With MGGAC, we obtain for Ag2BaC2O6 (P-3, No. 147) (remark: doubtful) a hole conductivity effective mass (directional harmonic mean) of 3.117 m0.
Calculations on Al2Si2O7 (Fd-3m) (on the lattice of Sc2Si2O7) with r²SCAN (remark: doubtful) yield a hole conductivity effective mass (directional harmonic mean) of 1.564 m0.
With r²SCAN, we obtain for O3SZn4 (I-42m, No. 121) (+1.6% uniaxial strain along [110]) a hole conductivity effective mass (directional harmonic mean) of 0.474 m0, an E_strained − E_unstrained of 1.212 meV atom⁻¹ and an axial stress under uniaxial loading (tensile positive) of 1.793 GPa.
Calculations on titanite-type CaGe2O5 (C2/c, No. 15) (+3.6% shear strain between [100] and [010]) with r²SCAN yield a hole conductivity effective mass (directional harmonic mean) of 2.714 m0, an E_strained − E_unstrained of 2.545 meV atom⁻¹ and a tangential stress of 1.978 GPa.
Calculations on H6PdRb2 (Fm-3m, No. 225) with r²SCAN (remark: doubtful) yield a hole conductivity effective mass (directional harmonic mean) of 4.000 m0.
Calculations on C18H16N4O2 (P-1, No. 2) with LDA (remark: doubtful) yield a hole conductivity effective mass (directional harmonic mean) of 4.306 m0.
Calculations on ordered AlP0.4As0.4Sb0.2 (C2, No. 5) with LDA yield a hole conductivity effective mass (directional harmonic mean) of 0.327 m0.
With SCAN, we obtain for ordered Ag2CdSn0.5Ge0.5S4 (Pm, No. 6) (at 1.5 GPa) a hole conductivity effective mass (directional harmonic mean) of 0.433 m0.
With TM, we obtain for ordered NaAl0.5Ga0.5S0.5Se1.5 (P1, No. 1) a hole conductivity effective mass (directional harmonic mean) of 0.630 m0.
With PBEsol, we obtain for BaPb2SeTe2 (Immm, No. 71) (remark: doubtful) a hole conductivity effective mass (directional harmonic mean) of 0.213 m0.
With LDA, we obtain for silica (P21, No. 4) (remark: doubtful) a hole conductivity effective mass (directional harmonic mean) of 2.250 m0.
With PBEsol, we obtain for ordered CdS0.6Se0.4 (Cm, No. 8) a hole conductivity effective mass (directional harmonic mean) of 0.226 m0.
Calculations on MgO6SrTaY (F-43m, No. 216) (on the lattice of BaMgYTaO6) with rMS-RPBEl yield a hole conductivity effective mass (directional harmonic mean) of 1.173 m0.
With LDA, we obtain for ordered Cs0.4Na0.2Li0.4Br (P-1, No. 2) a hole conductivity effective mass (directional harmonic mean) of 1.211 m0.
With PBEsol, we obtain for In2Al4As3P3 (P3m1) (-1.5% biaxial strain in the (0001) plane) a hole conductivity effective mass (directional harmonic mean) of 0.246 m0, an E_strained − E_unstrained of 5.198 meV atom⁻¹ and an average in-plane stress (tensile positive) of -2.409 GPa.
Calculations on cubic perovskite KYbF3 (Pm-3m) with PBEsol (remark: doubtful) yield a hole conductivity effective mass (directional harmonic mean) of 1.169 m0.
Calculations on ordered Sn1.5SiGe0.5N4 (Cm, No. 8) (at 2.5 GPa) with PBEsol yield a hole conductivity effective mass (directional harmonic mean) of 0.685 m0.
With rVV10, we obtain for C14F8S2 (P21/c, No. 14) (remark: doubtful) a hole conductivity effective mass (directional harmonic mean) of 8.674 m0.
Calculations on Ba2YNbO6 (Fm-3m) (+1% uniaxial strain along [111]) with GLLB-SC (remark: doubtful) yield a hole conductivity effective mass (directional harmonic mean) of 1.902 m0.
With MS-B86bl, we obtain for Ag2AlCl6Na (Fm-3m, No. 225) (remark: doubtful) a hole conductivity effective mass (directional harmonic mean) of 1.772 m0.
Calculations on ordered Al0.75Ga0.25O (C2, No. 5) (-2% biaxial strain in the (001) plane) with MS2 yield a hole conductivity effective mass (directional harmonic mean) of 1.024 m0.
Calculations on F7PbSb (P-1, No. 2) (at 1 GPa) with rVV10 (remark: doubtful) yield a hole conductivity effective mass (directional harmonic mean) of 3.139 m0.
Calculations on N2Si (Pa-3, No. 205) (-1.2% biaxial strain in the (001) plane) with PBEsol (remark: doubtful) yield a hole conductivity effective mass (directional harmonic mean) of 0.706 m0.
With r2SCAN+D3(BJ), we obtain for C8H26Al2N4 (P-1) (+1% biaxial strain in the (001) plane) a hole conductivity effective mass (directional harmonic mean) of 3.059 m0, an E_strained − E_unstrained of 0.048 meV atom⁻¹ and an average in-plane stress (tensile positive) of 0.202 GPa.